Calculated properties

Compound & Theory & Direct contribution to the absorption coefficient at 589 nm [per μm] & Ideal solar conversion efficiency of a 0.5 micron thick PV cell without phonon-assisted absorption [%] \\
\hline
full-Heusler AuBa$_{2}$Sb & r2SCAN+rVV10 shifted to the HSE06 gap & 34 & 21.3 \\